formula & case & theory & remark & base-10 logarithm of the reverse rate coefficient in s⁻¹ at 250 °C & log10 γ (γ = reaction probability per collision) at 250 °C \\
\hline
amorphous HfO$_{2}$ with 6.7 OH per 100 Å² of surface & reaction O-H* + HfCp(NMe2)3 → O-Hf(C5H5)(NMe2)2* + HNMe2 (HfCp(NMe2)3 = (cyclopentadienyl)tris(dimethylamido)hafnium), 1.19 nm² surface unit cell, gas-phase pressure of 10 Pa & transition-state theory on rev-vdW-DF2//r2SCAN+rVV10 & this method missed its lab check on sticking probabilities; a lower path may exist; one patch of a glass that a learned potential made & 9.2 & 0.0 \\